Task: estimate the optB88-vdW//rev-vdW-DF2 result for CH2NCH adsorbed on Pt(111) (remark: the same calculation in rev-vdW-DF2 missed its lab check).
Answer: formation energy w.r.t. CH4(g) + NH3(g) + H2(g) 2.37 eV

Task: estimate the TASK on r2SCAN geometries result for heavily Pb-doped Si3Ge (P-4m2) with 1.04% substitution on the Si sublattice (3.8×10²⁰ cm⁻³) (ordered alloy, periodic array of neutral dopants, site beside 2 Si and 2 Ge, at the undoped r2SCAN lattice, site symmetry mm2, no spin-orbit coupling) (remark: not checked against measurements; another form is close in energy, and other methods may prefer it).
Answer: calculated gap between occupied and unoccupied bands of the doped supercell at the sampled k-points 0.714 eV

Q: What does PBE0-D3(BJ)//ωB97X-D3(BJ) give for the reactant complex of the gas-phase ligand exchange Ru(CH2CHCH2)2(cod) + Al(CH3)3 → Ru(CH2CHCH2)(CH3)(cod) + Al(CH2CHCH2)(CH3)2 (singlet; cod: 1,5-cyclooctadiene) (remark: not checked against measurements)?
A: The relative enthalpy at 298 K (vs. separated reactants) is -35.1 kJ/mol.

Q: What does PBEsol on HSE06 geometries give for a calcium–calcium defect pair (Ca_Al–Ca_Al) in AlN (charge 0, spin 1, about C1 symmetry, nucleus: Al with 4 N at 1.86 to 1.90 Å, 3.81 Å from the atom with the most spin) (remark: the isotropic part lacks core polarization)?
A: The ²⁷Al isotropic hyperfine coupling constant is -9.09 MHz and the ²⁷Al anisotropic hyperfine constant b (A∥ = a + 2b) is 0.22 MHz.